NaAgFeF6 in C2 | r2SCAN+U (remark: the magnetic order is undecided) | net magnetic moment μ: 0.00 μ_B/atom